Compound; Space group; Case; Functional; Result
orthorhombic BaLa2S4; Cmcm; neutral fluorine at an interstitial site, 28-atom supercell; hybrid DFT (HSE06); "calculated largest gap near E_F 2.205 eV; calculated HOMO-LUMO gap 0.000 eV; M_tot per cell 1 Bohr magnetons; maximum local spin moment 0.184 Bohr magnetons"
SrIrCuO5; C2/c; -; BEEF-vdW; "density of states N(E) averaged over approximately E_F ± 0.4 eV 0.691 states/eV per atom; spin polarisation near the Fermi level 4.56 %; maximum local spin moment 0.393 Bohr magnetons"